{"formula": "MgCdSn2O4", "sg": "Pm", "xc": "DFT-PBE", "enthalpy of formation [eV atom⁻¹]": -1.45}
{"formula": "Mg16Sc6Co7", "sg": "Fm-3m, cubic", "xc": "DFT-PBE", "a-axis length [Å]": 12.87}
{"formula": "Mg2NbO4", "sg": "Imma, orthorhombic", "xc": "MACE-MPA-0 (machine-learned potential)", "isotropic shear modulus μ (Hill approximation) [GPa]": 62.44, "VRH-averaged elastic modulus E [GPa]": 164.2}
{"formula": "LaB6", "sg": "Pm-3m, cubic", "xc": "DFT-PBEsol", "a-axis length [Å]": 4.131, "mass per unit volume [g/cm3]": 4.800, "avg. NN distance r_NN [Å]": 1.847, "shortest B–neighbor distance in the first coordination shell [Å]": 1.649, "longest center-to-vertex distance in the B coordination polyhedron [Å]": 1.755, "experimental value": "a = 4.157 Å (296 K), density 4.61 g/cm³ (cubic)"}
{"formula": "HfTaO4", "sg": "P-4m2", "xc": "MACE-MPA-0 (machine-learned potential)", "remark": "without LO-TO splitting", "highest phonon wavenumber at q = 0 (without LO–TO splitting) [cm⁻¹]": 622}
{"formula": "Cu2HN", "sg": "R3m, rhombohedral", "xc": "optB88-vdW", "calculated band gap E_g [eV]": 0.00}
{"formula": "Zn5S2SeTe2", "sg": "C222_1, orthorhombic", "xc": "DFT (LDA)", "enthalpy of formation [eV atom⁻¹]": -0.64}
{"formula": "AlTaO4", "sg": "I-4m2", "xc": "DFT-PBE", "calculated lowest direct bandgap [eV]": 2.524}
{"formula": "La4S5O", "sg": "Cm, monoclinic", "case": "ε_biax = -3.6% in the (001) plane, all other strains zero", "xc": "HSE06@PBE", "calculated band gap E_g [eV]": 3.18}
{"formula": "CdMnPI", "sg": "Cm, monoclinic", "case": "+1% biaxial strain parallel to (001)", "xc": "DFT-PBEsol", "remark": "doubtful", "c-axis length [Å]": 7.915}
{"formula": "WVS2Te2", "sg": "P-6m2", "xc": "DFT-PBEsol", "magnetization M [Bohr magnetons per atom]": 0.15}
{"formula": "NbO", "sg": "Pm-3m", "case": "+2% biaxial strain in the (001) plane", "xc": "DFT-PBEsol", "density of states within about 0.2 eV of the Fermi energy [states/eV per atom]": 0.394, "strain energy [meV atom⁻¹]": 18.16, "half-trace of the in-plane stress tensor (compression negative) [GPa]": 11.33}
{"formula": "PtSe2", "case": "sheet, -1.2% uniaxial strain in its plane, at right angles to a shortest lattice vector", "xc": "DFT-HSE06", "ionisation energy [eV]": 6.08}
{"formula": "HfTa3Si4", "sg": "Pmmm, orthorhombic", "case": "at 20 gigapascals", "xc": "DFT-PBEsol", "a-axis length [Å]": 3.504, "b-axis length [Å]": 4.442, "c-axis length [Å]": 7.363, "mass per unit volume [g/cm3]": 12.08, "avg. NN distance r_NN [Å]": 2.535, "shortest Hf–neighbor distance in the first coordination shell [Å]": 2.559}
{"formula": "CuMn2SbSe4", "sg": "Cm, monoclinic", "xc": "MACE-MPA-0+D3(BJ) (machine-learned potential)", "remark": "without LO-TO splitting", "highest phonon wavenumber at q = 0 (without LO–TO splitting) [cm⁻¹]": 240}
{"formula": "MnCoNi6", "sg": "P4/mmm, tetragonal", "xc": "DFT-PBEsol", "magnetization M [Bohr magnetons per atom]": 1.11}
{"formula": "ordered Hf0.75Zr0.25O2", "sg": "Pmm2, orthorhombic", "xc": "HSE06@PBE", "calculated lowest direct bandgap [eV]": 6.512}
{"formula": "CsCl-type CsBr", "sg": "Pm-3m, cubic", "case": "ε_biax = +2.4% in the (110) plane, all other strains zero", "xc": "DFT (LDA)", "strain energy [meV atom⁻¹]": 6.212, "half-trace of the in-plane stress tensor (compression negative) [GPa]": 1.065}
{"formula": "TaMoN2", "sg": "P-6m2, hexagonal", "xc": "PET-OMat-S (machine-learned potential)", "lowest zone-centre optic mode frequency (negative when imaginary) [cm⁻¹]": 148.8}
{"formula": "Ga4SeS3", "sg": "P3m1", "xc": "PBE+D3(BJ)", "CBM effective mass [m_0]": 0.18}
{"formula": "Y3TlZnP4", "sg": "P-43m, cubic", "case": "ε_biax = +1.6% in the (001) plane, all other strains zero", "xc": "DFT-PBE", "avg. NN distance r_NN [Å]": 2.655, "shortest Zn–neighbor distance in the first coordination shell [Å]": 2.497, "longest center-to-vertex distance in the Zn coordination polyhedron [Å]": 2.497}
{"formula": "ordered TiSi0.5Ge0.5", "sg": "P-6m2, hexagonal", "case": "-1% biaxial strain parallel to (11-20)", "xc": "DFT-PBEsol", "average v_F [10⁵ m/s]": 3.108, "strain energy [meV atom⁻¹]": 1.274, "half-trace of the in-plane stress tensor (compression negative) [GPa]": -1.213}
{"formula": "V3B4", "sg": "Immm", "case": "-2% biaxial strain in the (010) plane", "xc": "DFT-r2SCAN", "density of states within about 0.2 eV of the Fermi energy [states/eV per atom]": 0.381, "strain energy [meV atom⁻¹]": 15.29, "half-trace of the in-plane stress tensor (compression negative) [GPa]": -14.74}
{"formula": "AuBiTe2", "sg": "P3m1, trigonal", "xc": "PBE+D3(BJ)", "enthalpy of formation [eV atom⁻¹]": 0.09}